Computed values

At the PBE0-D3(BJ)/SMD//B3LYP-D4 level, the aqueous cleavage of the Sn-O bond of Sn(CH3)(OH)2-OSn(OH)2CH3 (a cluster model of a tin-oxo resist) by HO2⁻ (keeping its O-O bond) (explicit solvation by 3 further H2O, 1 mol dm⁻³ etchant, mechanism in which the metal first coordinates the new ligand) (remark: this method missed its lab check; includes the metal's uptake of water; the metal may hold too few waters; forms with a further bridge, which can be much lower, were left out) shows a complexation free energy at 25 °C (reactant complex minus separated reactants) of -47.2 kJ/mol, a ΔG_TS1 vs. isolated reactants (Sn–O bond making plus 2 H transfers, T = 25 °C) of -16.9 kJ/mol, a Gibbs free energy of the intermediate (bond intact, new non-water ligand on the metal) relative to the separated reactants at 25 °C of -38.0 kJ/mol and a Gibbs free energy of TS2 (Sn–O bond cleavage) relative to the separated reactants at 25 °C of -15.4 kJ/mol. At the PBEsol level, perovskite SrZrO3 with 1 Ga for Zr and 1 interstitial H in 8 formula units (lowest arrangement found, stress-free, space group P1, pseudocubic axes a ≤ b ≤ c) (remark: not checked against measurements; the cell is polar, so this may be a frozen ferroelectric's response; includes local shifts around the defects) shows an ionic polarization calculated from formal charges of 1.4 μC/cm². At the r²SCAN level, an O vacancy in α-quartz germanium oxide (P3₁21, No. 152) (spin magnetic moments of 0 and 1 μB in charge states +2 and +1, respectively) (remark: one charge is never the lowest (negative U); such energies were too low in their lab check) shows a vertical photoionisation energy for electron release from charge state +1 of 4.03 eV and an Eem^vert (h⁺ capture, initial q = +1) of 0.19 eV. According to r²SCAN, Bi migration by the vacancy mechanism in TaB2 (P6/mmm) (on Ta's site, paired with a vacancy of Ta) has a Bader charge of Bi in the lowest-energy configuration of 1.04 e, a local magnetic moment on Bi in the most stable configuration of 0 μ_B, a relaxation volume in the lowest-energy state of 7.7 Å^3, a minimum Bi-B distance in the ground state of 2.37 Å and a minimum Bi-Ta distance in the ground state of 2.98 Å. At the r2SCAN-D4/SMD//B3LYP-D4 level, the aqueous cleavage of the Si-O bond of SiF3-OSiF3 (a cluster model of SiO2) by HF (3 further explicit waters, etchant at 1 mol/L, associative path) (remark: this method missed its lab check) shows a free energy of the product complex with respect to the isolated reactants at 25 °C of -11.3 kJ/mol. At the r²SCAN level, an O atom (bonded to 4 In; 2.74 Å from the defect) at interstitial H (charge -1; as H on metal; nearest metals In at 1.9 Å, In at 2.0 Å, Zn at 2.9 Å, In at 3.1 Å and In at 3.1 Å) in amorphous indium zinc oxide with an atomic In:Zn ratio of 2:1 (remark: such values missed their lab check; a learned potential made the glass; usually not the lowest form at this charge) shows a NQCC C_Q for ¹⁷O of 1.70 MHz and a quadrupolar asymmetry parameter ηQ of 0.75. According to HSE06 on r2SCAN+rVV10 geometries, zinc blende AlN with Ga on 16.7% of the cation sites and Y on 16.7% of the cation sites (stress-free, one quasi-random Al32Ga8Y8N48 cell) (remark: not checked against measurements) has a valence band offset relative to the wurtzite phase (anion-aligned) of -0.11 eV and a LUMO level relative to the wurtzite phase's LUMO, aligned at the anions of -0.22 eV. According to rev-vdW-DF2, transfer of the cyclo-CCHCHCHCH ligand from the Pt adatom of Pt(cyclo-CCHCHCHCH)* to the Pt(111) surface (remark: the saddle has no imaginary mode on a rigid slab) has a Pt-C bond length in the transition state (breaking bond) of 2.75 Å, a net QTAIM charge on the adsorbate in the transition state of -0.07 e and a ZPE correction to Ea,fwd of -0.03 eV. According to optB86b-vdW on r2SCAN geometries, Ag diffusion by exchange with a vacancy in platinum dialuminide (PtAl₂) (Fm3̄m, No. 225) (on the Al sublattice, in a pair with one Al vacancy) (remark: the same calculation in r2SCAN missed its lab check) has a Q at fixed vacancy concentration of 0.86 eV. At the HSE06 level, a Sn vacancy neighboring a Ta dopant on a Sn site in rutile stannic oxide (P4₂/mnm, No. 136) (charge -2, spin 1/2, about C1 symmetry, nucleus: O with 3 Sn at 2.07 to 2.08 Å, 2.63 Å from the atom with the most spin) shows an isotropic ¹⁷O hyperfine constant A_iso of -12.6 MHz, a ¹⁷O anisotropic HFCC A_aniso (A∥ = A_iso + 2A_aniso) of -11.2 MHz, a ¹⁷O NQCC of 5.89 MHz, an electric field gradient asymmetry parameter of 0.10, an integrated spin magnetization in the atom's Voronoi volume of 0.059 electrons and a s-projected spin magnetization within the atom's PAW sphere of 0.002 electrons. According to rev-vdW-DF2, a single Zr impurity on a lattice site in the uppermost plane of the stepped (321) surface of Mo has a height of the zirconium atom over the uppermost atoms of the pristine surface of 0.31 Å, an off-center displacement of Zr of 0.32 Å, a r(Zr–nearest Mo) of 2.77 Å, a Bader effective charge of Zr of 0.80 e and a greatest distance moved by a host atom of 0.05 Å. At the r2SCAN+rVV10 level, a Pca2_1 Hf₀.₅Zr₀.₅O₂(111) ferroelectric capacitor with Pt(111) electrodes under short-circuit boundary conditions (6 cation planes thick, ordered alloy, fcc Pt strained to fit the film, abrupt single-domain model, polarization counted from cubic fluorite, with Y in place of all the outermost cations and 1/2 O removed for each outermost cation at its top interface, polarized toward the top interface) (remark: not checked against measurements) shows a bulk ⟨Δz⟩ (mean out-of-plane polar cation–anion offset) of 0.17 Å. According to harmonic transition-state theory on RPBE//rev-vdW-DF2, the reaction Ti(CH3)2Cp2* + H* → Ti(CH3)2(Cp)* + CpH* on Si/Ti-terminated C54-TiSi2(131) (axes a < b < c) (remark: the path may rise further; only an estimate, as no saddle converged) has a log10 of the forward rate constant in s⁻¹ at 200 °C, per site at unit coverages of 6.7, a log10 of the forward rate constant in s⁻¹ at 300 °C, per site at unit coverages of 7.6, a log10 of the forward rate constant in s⁻¹ at 400 °C, per site at unit coverages of 8.3 and a common logarithm of the rate constant of the back reaction in s⁻¹ per site, at 300 °C and unit coverages of 3.1. At the HISS level, an interstitial H atom neighboring a Ba dopant on a Hf site in monoclinic hafnium dioxide (spin-polarized, total moment 1 μB at charge state 0 and 0 μB at charge state -1, not the lowest-energy structure but a metastable one at charge state -1) (remark: one charge is never the lowest (negative U); such values missed their lab check) shows a reorganisation energy λ for q = 0, starting at the q = -1 equilibrium geometry of 1.39 eV, a Huang–Rhys S of the final charge state 0 after a vertical transition at the geometry of charge state -1 of 57, an effective harmonic phonon energy of the q = 0 potential energy curve in the 0/-1 configuration coordinate diagram of 21 meV, a reorganisation energy λ for q = -1, starting at the q = 0 equilibrium geometry of 1.79 eV, a Huang–Rhys S of the final charge state -1 after a vertical transition at the geometry of charge state 0 of 71 and an effective harmonic phonon energy of the q = -1 potential energy curve in the 0/-1 configuration coordinate diagram of 22 meV. At the LAK on r2SCAN geometries level, a Ga atom (bonded to 4 O; to 5 O without the defect; 2.06 Å from the defect) at an O vacancy (charge +2; the missing O was bonded to 3 Ga; nearest metals Ga at 2.1 Å, Ga at 2.4 Å, Ga at 3.0 Å, Ga at 3.1 Å and Ga at 3.6 Å) in amorphous indium gallium oxide with an atomic In:Ga ratio of 1:5 (remark: such values missed their lab check; a learned potential made the glass; includes a lasting rearrangement of the glass) shows a ⁷¹Ga quadrupole coupling constant (C_Q) of -24.9 MHz. At the r2SCAN+rVV10 with HSE06 band edges level, Co on Hf's site in 1T-HfS2 (P-3m1) (remark: this method missed its lab check on levels) shows a zero-phonon line (ZPL) for electron capture at q = 0 of 1.52 eV, a Franck–Condon shift for electron capture at charge 0 of 0.30 eV, a mean phonon energy Eph for capture of an electron by the 0 charge state of 29 meV, a lower bound to the Huang-Rhys S factor for electron capture at a centre in charge state 0 of 10.3, a classical activation energy for non-radiative electron capture by a centre of charge 0 of 1.23 eV and a PL band width W(300 K) for electron capture by the 0 state of 0.31 eV. At the r²SCAN level, a Ga atom (bonded to 4 O; 3.25 Å from the defect) at interstitial H (charge -1; as H on metal; nearest metals In at 1.8 Å, Ga at 2.9 Å, Ga at 3.0 Å, Ga at 3.2 Å and Ga at 3.3 Å) in amorphous indium gallium oxide with an atomic In:Ga ratio of 1:1 (remark: such values missed their lab check; a learned potential made the glass; usually not the lowest form at this charge) shows a ⁷¹Ga quadrupole coupling constant (C_Q) of 24.1 MHz and a quadrupolar asymmetry parameter ηQ of 0.47. At the r2SCAN+rVV10 level, an F atom (bonded to Ga of the surface; F-surface Ga 1.75 Å) of reacted SF6 (split into F3S (on N), F (on N) and 2 × F (on Ga)) on clean GaN(101̄0) surface (θ = 1.01 nm⁻²) (remark: other products may be lower) shows a height relative to the topmost heavy atom of the surface before adsorption of 1.8 Å. At the r²SCAN level, phosphorus at the Σ5 (310)[001] symmetric tilt grain boundary in bcc tungsten (substituted for W where the boundary is most open, one solute atom per 0.79 nm² of grain boundary) (remark: this method missed its lab check) shows a solute binding energy relative to a substitutional site in bulk W, negative if bound of -1.44 eV. According to HISS, interstitial O near the interface of amorphous Al2O3 on amorphous In3GaZn2O8 (1.4 Å into the amorphous Al2O3 from interface 2, bonded to 1 Al + 2 O at charge +2, bonded to 3 Al + 1 In at charge -2) (remark: one site in one model; the glass itself may hold the carrier; the same calculation in HSE06 missed its lab check) has a Fermi level above the amorphous In₃GaZn₂O₈ VBM at which charge states +2 and +1 have equal formation energy of 0.41 eV and a Fermi level above the amorphous In₃GaZn₂O₈ VBM at which charge states +1 and 0 have equal formation energy of 0.59 eV. At the r²SCAN level, a Pd dopant on a Pb site in lead zirconate titanate 50/50 (Pb₂ZrTiO₆) (R3m, No. 160) (at the 3a Wyckoff position with 9 O nearest neighbours, average distance 2.77 Å) shows a nearest-neighbor Pd-O distance (charge state +1) of 1.92 Å, a palladium displacement from the lattice site in the +1 charge state of 1.37 Å, a nearest-neighbor Pd-O distance (charge state 0) of 2.03 Å, a palladium displacement from the lattice site in the 0 charge state of 1.49 Å, a nearest-neighbor Pd-O distance (charge state -1) of 2.18 Å and a palladium displacement from the lattice site in the -1 charge state of 1.43 Å. At the r²SCAN level, a Si dopant on a Ga site neighboring a Be dopant on a Ga site in monoclinic gallia (charge 0, at a 4-fold site of Ga, C1 symmetry, local vibrational mode: the 4th highest of 4, mostly of atoms other than the defect's Si and Be) (remark: its lab check passed, but had no case like this; may lie within the host's longitudinal optical band) shows a wave number within the harmonic approximation of 820 cm⁻¹. According to binary-encounter-Bethe (BEB) theory on Hartree-Fock orbitals with an ωB97M-V threshold, gaseous GaO2 (name: gallium dioxide) (remark: this method missed its lab check) has a maximum total ionisation cross section by electron impact of 5.72 Å². At the PBEsol on HSE06 geometries level, a Zr dopant on an Al site neighboring a S dopant on a N site in wurtzite aluminium nitride (charge -1, spin 1/2, about C1 symmetry, nucleus: N with 3 Al at 1.81 to 1.86 Å and 1 Zr at 2.13 Å, 2.13 Å from the atom with the most spin) (remark: the ground state is unsure) shows an isotropic hyperfine parameter A_iso of ¹⁴N of -0.52 MHz, an axial part b of the ¹⁴N hyperfine interaction (A∥ = a_iso + 2b) of 2.12 MHz, a ¹⁴N quadrupole coupling constant e²qQ/h of -0.95 MHz and an integrated spin magnetization in the atom's Voronoi volume of 0.056 electrons. At the transition-state theory on rev-vdW-DF2//r2SCAN+rVV10 level, the etch step (*Si)2(*SiH)Si• + BCl3(g) → (*Si)2(*SiH)SiCl + BCl2(g) (the dangling bond taking Cl from BCl3) on Si(100)-(2×1), with one H on each dimer atom (1.18 nm² cell) (remark: r2SCAN+rVV10 missed its lab check on barriers; semilocal DFT tends to lower or remove radicals' barriers; the products lie above the transition state) shows a log10 of the reaction rate per free site in s⁻¹ from the gas phase at 1 Torr and 25 °C of -8.9, a log10 of the reaction rate per free site in s⁻¹ from the gas phase at 1 Torr and 250 °C of -4.1, a log10 of the reaction rate per free site in s⁻¹ from the gas phase at 1 Torr and 600 °C of -1.3, a log10 of the rate constant in s⁻¹ for reaction from the adsorbed state at 25 °C of -7.6, a log10 of the rate constant in s⁻¹ for reaction from the adsorbed state at 250 °C of 1.4 and a log10 of the rate constant in s⁻¹ for reaction from the adsorbed state at 600 °C of 6.1. At the r2SCAN+rVV10 level, a shorted capacitor of polar (Pca21) ZrO2 (001) between W(110) electrodes (8 cation planes thick, bcc W strained to fit the film, abrupt single-domain model, polarization counted from cubic fluorite, with 1/2 H added for each outermost cation at its top interface, polarized away from the top interface) (remark: not checked against measurements) shows an out-of-plane polarization Pz of the film's central structure, evaluated at zero field with cubic fluorite as the reference of 57.4 μC/cm², a D-field in the middle of the film of 58.4 μC/cm², a mid-film ε⊥ (vs. bulk clamped to the film's in-plane lattice) of -0.2 % and a bulk ⟨Δz⟩ (mean out-of-plane polar cation–anion offset) of 0.29 Å. At the r2SCAN molecular dynamics level, a struck Si lattice atom in silicon dioxide (SiO₂) (low-quartz structure, supercell of 180 atoms at 0 K, struck atom bound to 4 O and launched with 32.6 eV along [-0.41 0.18 0.24 -1], 51° from the vector to a bonded atom, O at forward distance 1.1 Å and lateral offset 1.2 Å, one simulation) shows a PKA displacement magnitude Δr(t = 413.59 fs) of 2.88 Å. At the r2SCAN+rVV10 level, the etch step (*GeH)(*Si)2Si(OH) + HCl(g) → (*GeH)(*Si)2SiCl + H2O(g) (HCl replacing OH) on Si0.5Ge0.5(100), with OH on each dimer's Si and H on its Ge, on alternate sides of the row (at the Si that starts bonded to O at 1.66, Si at 2.35, Si at 2.36 and Ge at 2.47 Å, whose 1.66 Å bond breaks, 1.22 nm² cell) (remark: this method missed its lab check on barriers; one random arrangement of the alloy) shows an Ea (from the adsorbed state) of 0.79 eV, a barrier height relative to the separated reactants of 0.32 eV and an activation energy of the reverse reaction starting from the adsorbed products of 0.97 eV. According to rev-vdW-DF2, potassium adatom on free-standing single-layer 1T-HfSe₂ (remark: depends on the cell's size; not checked against measurements) has a binding energy of the free neutral atom to the sheet (positive if bound) of 2.58 eV. According to r2SCAN+rVV10, a Pca2_1 ZrO₂ (011) slab in vacuum (8 cation layers) (polar c axis, 1 O replaced by N on the positive surface and 1 by F on the negative surface per 38 Å² cell) (remark: not checked against measurements; the bare film is only metastable) has an energy change from the bare film (per pair of charges put on the faces, taking up HF and NH3 and giving off H2O, negative if favorable) of 0.002 eV and an ionisation energy minus that of the adsorbate-free film (taken from the bulk valence band edge, mean of both sides) of 0.21 eV. According to r²SCAN, Si2N2O (Cmc21) (sinoite structure, axes c < b < a, in shear on (100) along [001], other stresses relaxed) (remark: not checked against measurements) has an engineering shear strain at peak shear stress of 33.2 %. At the optB88-vdW//rev-vdW-DF2 level, SiH₃CH₃* → CH₃* + SiH₃* on Co-precovered, Si-terminated CoSi₂(111) (5.4 Co/nm²) (slab cell with a surface area of 1.12 nm²) (remark: the same calculation in rev-vdW-DF2 missed its lab check on clean surfaces' barriers; only an estimate, as no saddle converged) shows an ETS relative to the gas-phase reactant of -0.94 eV.